HSE06 hybrid DFT predicts that a H2_i molecule in a-In-Ga-Zn-O at an In:Ga:Zn atomic ratio of 2:2:1 (average over void-adjacent sites, E_F = E_C, referenced to gas-phase H2) (remark: a learned potential made the glass; not checked against measurements) has a formation energy (charge 0, where H2 stays whole) of 0.21 eV.
r2SCAN+rVV10//rev-vdW-DF2 predicts that cyclo[C(CH2CH3)CH2CH2CH2CH2]* on Al/Ni-terminated NiAl(110) (remark: the same calculation in rev-vdW-DF2 missed its lab check) has a formation energy (against CH4(g) and H2(g)) of 5.98 eV.
rev-vdW-DF2 predicts that Ru(CH3NC(CH3)NCH2)(Me-amd) adsorbed on Ru(10-11) (Me-amd: N,N'-dimethylacetamidinate) (remark: this method missed its lab check) has a formation energy (against Ru(s), CH4(g), NH3(g) and H2(g)) of 5.43 eV.
r2SCAN meta-GGA predicts that F occupying the oxygen site in a-In2O3 (O site, d(In–O) = 2.04, 2.05, 2.10 Å in the defect-free cell, E_F = E_CBM, chemical potentials from ½F2 and ½O2) (remark: a learned potential made the glass; not checked against measurements; one site in one model; may include the glass's own relaxation; in a larger cell the conduction band may take its electrons; the ion has left its site, so it's more like an interstitial near a neutral vacancy) has a formation energy (charge -1) of -0.03 eV.
rev-vdW-DF2 predicts that SiCl2CH3 adsorbed on the Ir (111) facet (remark: this method missed its lab check) has a formation energy (against CH4(g), SiH4(g), HCl(g) and H2(g)) of -3.32 eV.
rev-vdW-DF2 predicts that Mo(NH2)(PF3)5 adsorbed on Mo/N-terminated β-Mo2N(001) (remark: this method missed its lab check) has a formation energy (against Mo(s), HF(g), PH3(g), NH3(g) and H2(g)) of -11.25 eV.
HSE06 hybrid DFT predicts that H_i defect in amorphous Ga-Zn oxide, cation ratio Ga:Zn = 2:1 (mean over 10 sites with 1 Ga around the site, Fermi level at the conduction band minimum, against ½H2) (remark: a learned potential made the glass; not checked against measurements) has a formation energy (charge -1, counting only the hydride at -1) of 0.55 eV.
rev-vdW-DF2 predicts that SiF adsorbed on Si-terminated C54-TiSi2(111) (remark: this method missed its lab check) has a formation energy (against HF(g), SiH4(g) and H2(g)) of -1.20 eV.
r2SCAN meta-GGA predicts that N on O's site in amorphous In-Zn oxide (In:Zn = 1:2) (at an O site originally bonded to Zn at 1.86 Å, Zn at 1.90 Å, Zn at 1.90 Å, Fermi level at the conduction band minimum, against ½N2 and ½O2) (remark: a learned potential made the glass; not checked against measurements, and a related check on crystals missed; a single hole may be bound too weakly; one site in one model) has a formation energy (charge 0) of 4.37 eV.
RPBE//rev-vdW-DF2 gives atomic O adsorbed on Rh(211) precovered with 1.7 hfac per nm² (1.78 nm² cell, hfac: hexafluoroacetylacetonate) (remark: the same calculation in rev-vdW-DF2 missed its lab check on clean surfaces; the search may have missed a lower arrangement of the layer) a formation energy (against H2O(g) and H2(g)) of 0.39 eV.
HSE06 hybrid DFT predicts that oxygen interstitial defect in amorphous In-Ga-Zn oxide of metal composition In:Ga:Zn = 1:4:1 (at a site where it rests at charge 0 as a peroxide ion, with O bonded to Ga at 1.96 Å, In at 2.28 Å, and O bonded to Ga at 1.97 Å, Ga at 2.11 Å, Fermi level at the conduction band minimum, against ½O2) (remark: a learned potential made the glass; not checked against measurements, and a related check on crystals missed; one site in one model) has a formation energy (charge 0) of 0.78 eV and a formation energy (charge -2) of -1.26 eV.
optB88-vdW//rev-vdW-DF2 gives the cyclo-C(CHCH)CCCHCHCH adsorption structure on Mo(321) (remark: the same calculation in rev-vdW-DF2 missed its lab check) a formation energy (against CH4(g) and H2(g)) of 6.15 eV.